Calculations on the aqueous cleavage of the Si-O bond of Si(OH)3-OB(OH)3⁻ (a cluster model of borosilicate glass) by HF (3 further explicit waters, etchant at 1 mol/L, associative path) with ωB97M-V/C-PCM//B3LYP-D4 (remark: this method missed its lab check; the change with temperature is unreliable) yield a log10 of the Eyring rate per bond in s⁻¹ (80 °C, 1 mol/L of etchant) of 1.8.
With r2SCAN+rVV10, we obtain for BCl3 adsorbed on α-cristobalite SiO2(101) with 4.9 F per nm² (coverage 0.61 per nm², intact) a deformation energy of the surface of 0.00 eV, a deformation energy of the adsorbate of 0.00 eV, an interaction energy of the deformed adsorbate and surface of -0.35 eV, a nonlocal dispersion term of the adsorption energy of -0.22 eV, a zero-point energy change on adsorption of 0.01 eV and a highest harmonic wavenumber of the adsorbate of 962 cm-1.